formula, space group, system, method, ionization energy [eV], experiment
MgO (110) surface, Fm-3m, 13.4 Å film, PBE, 4.63, MgO (Fm-3m): ionisation energy 6.7 eV (MIES)
LuN, Fm-3m, "(001) surface, 11.7 Å film", TPSS, 3.20, -
KI, Fm-3m, "(001) surface, 7.0 Å film", PBEsol, 5.81, KI (Fm-3m): ionisation energy 7.3 eV (photoemission threshold)
TaNbO5 (010) surface, P2_1/m, 7.7 Å film, PBE, 6.33, -
α-As2Te3, C2/m, "sheet, 1 layer", r²SCAN, 4.82, -
chalcopyrite CdSnAs2 (110) surface, -, 8.7 Å film, PBEsol, 4.94, -
hexagonal CsMgCl3 (11-20) surface, P6_3/mmc, 11.2 Å film, HSE06@PBE, 7.78, -
GeC5, P3m1, "(11-20) surface, 5.5 Å film", r²SCAN, 5.05, -
chalcopyrite CuGaSe2 (110) surface, -, 7.9 Å film, PBEsol, 5.18, -
wurtzite ZnTe (10-10) surface, P6_3mc, 11.1 Å film, HSE06@PBE, 5.63, ZnTe (phase not stated): ionisation energy 5.76 eV (photothreshold)
ordered TaAs0.5P0.5, -, "(11-20)-cut slab, about 10 Å thick, with Sb for the outermost As", vdW-DF-cx, 4.38, -
Ga2NAs, -, "(11-20)-cut slab, about 7 Å thick (on the ordered crystal's own axes), with P for the outermost As", r2SCAN+rVV10, 5.29, -